Computed values

- hexagonal ruthenium metal (Ru) [P6_3/mmc, hexagonal], Sc substituting for Ru at the unstable stacking fault for 1/3[-12-10] slip on (10-10): RPBE on r²SCAN geometries (remark: not checked against measurements; the reference site may not be converged) segregation energy (on the site nearest the fault plane, negative if bound) -0.825 eV
- SF6 adsorbed on amorphous InGaZnO4 with 6.9 OH per nm², coverage 0.86 per nm², intact: r²SCAN+rVV10 (remark: one small patch, and a learned potential made the glass; the surface is metastable, as it has a lower form) net Bader charge on the adsorbate -0.04 e, vacuum level shift on adsorption -0.05 eV
- Si(111), with one H on each top Si atom, etch step (*Si)GeH2F + HF(g) + H2O(g) → *SiH + GeH2F2(g) + H2O(g) (HF breaking the last Ge-Si back bond, with H2O as the proton's relay), 1.15 nm² cell: HSE06-D3(BJ)//r²SCAN+rVV10 (remark: its k-points omit Γ, so the gap may be too wide) lowest unoccupied level of the slab (after the step, with any gaseous product gone, relative to vacuum) -3.45 eV
- cubic platinum (Pt) [Fm-3m, cubic], substitutional molybdenum (Mo_{Pt}): DFT-PBEsol (remark: this method missed its lab check) relaxation volume -0.3 Å³, slope of the formation energy with tensile biaxial strain in the (111) plane 4 meV/%, slope of the formation energy with tensile strain under uniaxial stress along [100] 1 meV/%